First-principles data

When the (11-20) surface of Pb3Sn2Se2Te3 (R3m) (6.6 Å film) is calculated with r2SCAN, the conduction band minimum below the vacuum level is 3.92 eV.
We ran r2SCAN on Lu substituting for Y (site 2 of 2) in SrY4Se5 (R-3m) (6.25% Lu) and found that its near-Fermi-level density of states (DOS, window half-width ≈ 0.4 eV) is 0.402 states/eV per atom.
When the point defect In_Ga (site 2 of 2) in 3R-GaSe (on 1 of 14 sublattice sites) is calculated with r2SCAN+D3(BJ) (remark: doubtful), the c is 24.21 angstrom.
When Sc2Rh4Ag2B (I4/mmm) is calculated with MACE-MPA-0 (machine-learned potential), the heat of formation is -0.55 eV/atom.